Calculated properties

Mn2RhPd [Fm-3m] by DFT (r2SCAN) (remark: the magnetic order is undecided) => largest atomic moment 4.03 μB, magnetisation 1.86 T, size of the spin polarisation at Fermi level 16 %, lead of parallel spins over the best other order 0.0 meV per magnetic atom